Calculated properties

With r²SCAN+rVV10, we obtain for AsTeSe4 (space group C2/m) an As 4s electron count per atom (filled states) of 1.9, a band center ε_4s − EF of occupied As states of -10.44 eV, an As 4p electron count per atom (filled states) of 2.8, a Te 5s electron count per atom (filled states) of 1.9, a band center ε_5s − EF of occupied Te states of -11.82 eV and a Te 5p electron count per atom (filled states) of 3.2.
With r²SCAN+rVV10, we obtain for Au2SeCl2 (space group P-1) an Au 5d electron count per atom (filled states) of 9.4, a band center ε_5d − E_VBM of occupied Au states of -4.00 eV, a Se 4p electron count per atom (filled states) of 4.2, a band center ε_4p − E_VBM of occupied Se states of -4.35 eV, a Cl 3p electron count per atom (filled states) of 5.4 and a band center ε_3p − E_VBM of occupied Cl states of -3.35 eV.
With r2SCAN, we obtain for AgAuNb2S4 (space group P-3m1) a S 3p electron count per atom (filled states) of 4.5 and a band center ε_3p − EF of occupied S states of -4.39 eV.
Calculations on C13H11CuNO4 (space group Cc) with r²SCAN+rVV10 yield a C 2p electron count per atom (filled states) of 2.7, a band center ε_2p − E_VBM of occupied C states of -5.52 eV, an O 2p electron count per atom (filled states) of 4.8 and a band center ε_2p − E_VBM of occupied O states of -4.31 eV.
Calculations on Rb2Pu2O5 (space group P4/mmm) with r²SCAN+U yield an O 2p electron count per atom (filled states) of 4.8 and a band center ε_2p − E_VBM of occupied O states of -2.93 eV.
With r2SCAN, we obtain for VNi12Zn3 (space group P4/mmm) a V 3d electron count per atom (filled states) of 4.0, a band center ε_3d − EF of occupied V states of -2.78 eV, a Ni 3d electron count per atom (filled states) of 8.9, a band center ε_3d − EF of occupied Ni states of -1.99 eV, a Zn 3d electron count per atom (filled states) of 10 and a band center ε_3d − EF of occupied Zn states of -7.25 eV.
Calculations on MnVAsO6 (space group P-31c) with r²SCAN+U yield a Mn 3d electron count per atom (filled states) of 5.1, a band center ε_3d − E_VBM of occupied Mn states of -2.56 eV, a V 3d electron count per atom (filled states) of 2.8, a band center ε_3d − E_VBM of occupied V states of -4.65 eV, an As 4s electron count per atom (filled states) of 0.6 and a band center ε_4s − E_VBM of occupied As states of -10.33 eV.
With r²SCAN+rVV10, we obtain for AuRhTe4 (space group P2/m) an Au 5d electron count per atom (filled states) of 9.5, a band center ε_5d − EF of occupied Au states of -5.20 eV, a Rh 4d electron count per atom (filled states) of 8.3, a band center ε_4d − EF of occupied Rh states of -3.06 eV, a Te 5s electron count per atom (filled states) of 1.9 and a band center ε_5s − EF of occupied Te states of -11.85 eV.
With r2SCAN, we obtain for HfTa3Mn8 (space group P3m1) a Hf 5d electron count per atom (filled states) of 3.3, a band center ε_5d − EF of occupied Hf states of -2.22 eV, a Ta 5d electron count per atom (filled states) of 4.1, a band center ε_5d − EF of occupied Ta states of -2.15 eV, a Mn 3d electron count per atom (filled states) of 5.7 and a band center ε_3d − EF of occupied Mn states of -2.70 eV.
With r2SCAN, we obtain for CrMnIrGe (space group F-43m) a Ge 4s electron count per atom (filled states) of 1.4, a band center ε_4s − EF of occupied Ge states of -10.68 eV, a Ge 4p electron count per atom (filled states) of 3.1 and a band center ε_4p − EF of occupied Ge states of -5.39 eV.
With r2SCAN, we obtain for Lu3NiGa5 (space group P-62m) a Lu 5d electron count per atom (filled states) of 2.2, a band center ε_5d − EF of occupied Lu states of -2.77 eV, a Lu 4f electron count per atom (filled states) of 14, a band center ε_4f − EF of occupied Lu states of -4.95 eV, a Ni 3d electron count per atom (filled states) of 8.8 and a band center ε_3d − EF of occupied Ni states of -2.22 eV.
Calculations on ScFe4B2 (space group Cmmm) with r2SCAN yield a Sc 3d electron count per atom (filled states) of 1.9, a band center ε_3d − EF of occupied Sc states of -2.72 eV, a Fe 3d electron count per atom (filled states) of 6.7, a band center ε_3d − EF of occupied Fe states of -2.58 eV, a B 2p electron count per atom (filled states) of 2.7 and a band center ε_2p − EF of occupied B states of -3.63 eV.